With r²SCAN+SOC, we obtain for C14H18N3OP in Cmc21 a hole-band spin splitting of 0.00 meV and a conduction-electron spin splitting of 0.00 meV.
Calculations on VWCr in Cmcm with r²SCAN yield a bare plasma frequency ωpl of 5.81 eV, a root-mean-square Fermi velocity of 6.35 ×10⁵ m/s, a resistivity–mean free path product (ρλ) of 9.79 ×10⁻¹⁶ Ω m², a minimum plasma energy ħω_p of 5.15 eV, a largest principal plasma frequency of 6.13 eV and a ρ × λ (best axis) of 8.76 ×10⁻¹⁶ Ω m².
Calculations on CrZn3 in #139 with r²SCAN yield a Cr 3d electron count per atom (filled states) of 5.4, a mean energy of the filled chromium 3d states measured from the Fermi level of -1.99 eV, a Zn 3d electron count per atom (filled states) of 10 and a mean energy of the filled zinc 3d states measured from the Fermi level of -7.67 eV.
Calculations on GeSc5Se5 in #12 with r²SCAN yield an electric field gradient Vzz at Ge of 2.05 ×10²¹ V/m², an EFG asymmetry parameter η at the Ge site of 0.26, a magnitude of the Ge quadrupole coupling constant of 9.74 MHz and a highest pure quadrupole resonance frequency of germanium of 1.61 MHz.
With r²SCAN, we obtain for AlGaNiRu in #47 an electric field gradient Vzz at Al of 1.63 ×10²¹ V/m², an EFG asymmetry parameter η at the Al site of 0.24, a magnitude of the Al quadrupole coupling constant of 5.79 MHz and a highest pure quadrupole resonance frequency of aluminum of 1.72 MHz.
Calculations on Cu3NiSi4Zr2 in #115 with r²SCAN yield a zirconium 4d density of states at the Fermi energy per eV per zirconium atom of 0.57, a nickel 3d density of states at the Fermi energy per eV per nickel atom of 0.27, a copper 3d density of states at the Fermi energy per eV per copper atom of 0.059 and a silicon 3p density of states at the Fermi energy per eV per silicon atom of 0.13.
Calculations on GaRb2Sb2 in #62 with HSE06 yield a calculated bandgap energy of 1.5 eV.
With r²SCAN+rVV10, we obtain for PmRbTe2 in #166 a mean Rb Bader volume of 29.8 Å³, a mean Pm Bader volume of 20.9 Å³ and a mean Te Bader volume of 51.4 Å³.